First-principles data

SCAN+rVV10 run on corundum-type V2O3, at 3 GPa finished: electronic density of states near the Fermi level (within about 0.2 eV) = 0.432 states/eV per atom, spin polarization P close to the Fermi level = 100 %, largest local magnetic moment (spin contribution) = 1.887 Bohr magnetons; vs measured: V2O3 (R-3c) at ambient pressure: ordered moment = 1.2 μB (for V)
DFT (LDA) run on TaAu5 [P4/mmm, no. 123], -1.5% uniaxial strain along [100] finished: electronic density of states near the Fermi level (within about 0.2 eV) = 0.473 states/eV per atom, E(ε) − E(0) = 1.791 meV per atom, applied uniaxial stress (σ > 0 for tension) = -2.365 GPa
SCAN+rVV10 run on Cu2Au3Sn [Cmmm, no. 65] finished: electronic density of states near the Fermi level (within about 0.2 eV) = 0.285 states/eV per atom
SCAN+rVV10 run on A15 Mo3Ir finished: electronic density of states near the Fermi level (within about 0.2 eV) = 1.079 states/eV per atom
DFT-PBEsol run on PtCoO2 delafossite, +3% uniaxial strain along [0001], other dimensions held finished: electronic density of states near the Fermi level (within about 0.2 eV) = 0.296 states/eV per atom, mean carrier speed at the Fermi energy = 4.436 10⁵ m/s, E(ε) − E(0) = 17.36 meV per atom, applied uniaxial stress (σ > 0 for tension) = 17.85 GPa
LAK run on MgMnRh2 [Fm-3m, no. 225] (remark: not the ground state) finished: electronic density of states near the Fermi level (within about 0.2 eV) = 0.817 states/eV per atom, mean carrier speed at the Fermi energy = 3.580 10⁵ m/s, spin polarization P close to the Fermi level = 42.78 %, largest local magnetic moment (spin contribution) = 3.975 Bohr magnetons
DFT (r2SCAN) run on YScAu2Si2 [P3m1, no. 156], at 8 GPa finished: electronic density of states near the Fermi level (within about 0.2 eV) = 0.402 states/eV per atom
DFT (r2SCAN) run on Zr2TaVGe2 [Immm, no. 71] finished: electronic density of states near the Fermi level (within about 0.2 eV) = 0.456 states/eV per atom, Voigt–Reuss–Hill shear modulus = 83.76 GPa, Young's modulus (Voigt–Reuss–Hill average) = 213.6 GPa, ν_VRH = 0.275, longitudinal wave speed c_L in a polycrystal = 5.552 km s⁻¹, S-wave velocity of the polycrystalline material = 3.092 km s⁻¹